| Compound | Space group | System | Theory | Remark | Energy of substitution [eV] |
|---|---|---|---|---|---|
| mitrofanovite Pt3Te4 | - | Ti incorporated on the Pt sublattice (next to 6 Te), 1 in 12 | PET-OMat-S (machine-learned potential) | - | 0.1 |
| lanthanum platinum palladium phosphide (La2PtPdP2) | P-6m2 | As incorporated on the P sublattice (next to 3 Pd), 1 in 8 | PET-OMat-S (machine-learned potential) | - | 0.2 |
| MgCd5Te6 | P-4m2 | I substituting for Te (site 1 of 3), 1 in 12 | PBEsol+D3(BJ) | doubtful: it includes the strain energy of another functional's geometry | 0.6 |
| Pd-Ag compound Pd4Ag | C2/m | Cu incorporated on the Pd sublattice (next to 4 Ag and 8 Pd), 1 in 28 | PBEsol | doubtful: it relaxed to a cell whose proportions differ from the given one's by over 8% | -0.1 |
| stannite Cu2ZnGeSe4 | I-42m | W incorporated on the Cu sublattice, 1 in 8 | r2SCAN | doubtful: a missing or small moment may come from starting with too little spin, or none | 3.3 |
| In3Ga3P5As | Pm | Sn incorporated on the Ga sublattice (site 1 of 3), 1 in 6 | MS-PBEl | doubtful: it includes the strain energy of another functional's geometry | 1.3 |
| magnesium phosphide (MgP2) | Cmce | Pb incorporated on the P sublattice (3-fold site), 1 in 48 | optB86b-vdW | doubtful: it includes the strain energy of another functional's geometry | 2.3 |
| thortveitite-type Sc2Ge2O7 | - | Ni incorporated on the Ge sublattice, 1 in 8 | HSE06 | - | 4.7 |
| Heusler TiNi2Sn | - | Hf incorporated on the Ti sublattice, 1 in 8 | HSE06 | - | -0.1 |
| TaMo3Se6Te2 | P3m1 | Sc substituting for Mo (site 2 of 3), 1 in 9 | rVV10 | - | -1.0 |
| indium gallium aluminum nitride (In4Ga3AlN8) | Cmm2 | C incorporated on the N sublattice (next to 3 Ga and 1 In), 1 in 16 | HSE06 | - | 3.5 |
| wurtz-stannite Cu2ZnSiS4 | - | Te incorporated on the Zn sublattice, 1 in 4 | HSE06 | - | 3.8 |
| Ba2SiS4 | P2_1/m | Ga incorporated on the Si sublattice, 1 in 4 | r2SCAN | - | 1.8 |
| Zr-Au-Ga compound ZrAuGa2 | P4/mmm | Li incorporated on the Ga sublattice, 1 in 16 | PBEsol | doubtful | 0.3 |
| NaBaTa2O6 | C2/m | S substituting for O (site 2 of 2), 1 in 18 | PBEsol | - | 3.9 |
| lithium thorium thallium sulfide (Li2ThTl2S4) | C2/m | Cl incorporated on the S sublattice (next to 1 Li), 1 in 16 | GAM | doubtful: it includes the strain energy of another functional's geometry | 0.3 |